Calculated properties

Within DFT-PBEsol, the (001) surface of Ca8PN4 [F-43m] (15.7 Å film) is found to have a mean density of states in a window of roughly ±0.2 eV centred on E$_{F}$ of 0.232 states/eV per atom.
A neutral Pt-on-Ag antisite (site 1 of 2) in Pt3Ag4 [R3] (28-atom cell, Ag-rich) was studied in hybrid DFT (HSE06) (remark: doubtful: it includes the strain energy of another functional's geometry), where its formation energy E$_{f}$ equals -0.01 eV.
Within hybrid DFT (HSE06), Zr on the Ca site in tetragonal Mg$_{3}$CaBa$_{2}$ [P4/mmm, tetragonal] (25% Zr doping) is found to have a mean density of states in a window of roughly ±0.4 eV centred on E$_{F}$ of 0.801 states/eV per atom.
Within SG4, a neutral S interstitial in triclinic Zn$_{2}$Cd$_{5}$STe$_{6}$ [P1, triclinic] (28-atom supercell, referenced to the pure elements) (remark: doubtful: it includes the strain energy of another functional's geometry) is found to have a formation energy E$_{f}$ of 0.70 eV.
Within revTPSS, a neutral Mg-on-Co antisite in tetragonal CoMg$_{2}$H$_{5}$ [P4/nmm, tetragonal] (32-atom supercell, referenced to the pure elements) (remark: doubtful: it includes the strain energy of another functional's geometry) is found to have a formation energy E$_{f}$ of 3.05 eV.
the orthorhombic HgCuSI (010) surface [Pna2$_{1}$, orthorhombic] (film 12.5 angstroms in thickness) was studied in hybrid DFT (HSE06), where its E$_{vac}$ − E$_{VBM}$ equals 6.03 eV.
Zr2Ti3Ni2 [C2/m] was studied in DFT-PBEsol, where its lowest optical-branch frequency at the BZ center (negative for an imaginary mode) equals 88.02 cm-1.
tetragonal AlY$_{2}$Mg [P4/mmm, tetragonal] was studied in DFT-PBEsol, where its mean density of states in a window of roughly ±0.4 eV centred on E$_{F}$ equals 0.733 states/eV per atom.
tetragonal Cd$_{2}$SSe [I-42d, tetragonal] was studied in hybrid DFT (HSE06), where its cell volume per atom equals 27.2 Å^3/atom.
Au on the Pd site in orthorhombic Al$_{2}$PdTi$_{3}$ [Cmmm, orthorhombic] (site fraction 1/6) was studied in r²SCAN+SOC, where its mean density of states in a window of roughly ±0.4 eV centred on E$_{F}$ equals 0.924 states/eV per atom.
Within rev-vdW-DF2, trigonal TiHfTe$_{4}$ [P-3m1, trigonal] is found to have a mean density of states in a window of roughly ±0.4 eV centred on E$_{F}$ of 0.450 states/eV per atom.
tetragonal CuNpPO [P4/nmm, tetragonal] was studied in HISS, where its mean density of states in a window of roughly ±0.2 eV centred on E$_{F}$ equals 0.036 states/eV per atom, its spin polarisation near the Fermi level equals 65.61 % and its largest atomic spin magnetic moment equals 2.660 Bohr magnetons.
Within MS-B86bl, Ca on the Sr site in rhombohedral ZnPtSrBa [R3m, rhombohedral] (site fraction 1/7) (remark: doubtful: it includes the strain energy of another functional's geometry) is found to have a ΔE$_{sub}$ of 0.02 eV.
orthorhombic Nb$_{5}$Ta$_{3}$P$_{8}$ [Amm2, orthorhombic] was studied in DFT (LDA), where its calculated energy gap between occupied and unoccupied states equals 0.000 eV.
monoclinic InTlK$_{4}$Cl$_{6}$ [C2/m, monoclinic] was studied in DFT (r2SCAN), where its cell volume per atom equals 31.8 Å^3/atom.
Within AM05, a neutral Si-site vacancy (next to 1 Si and 3 Sn) in triclinic Sn$_{5}$Ge$_{3}$Si$_{4}$ [P1, triclinic] (24-atom supercell, referenced to the pure elements) (remark: doubtful: it includes the strain energy of another functional's geometry) is found to have a formation energy E$_{f}$ of 1.25 eV.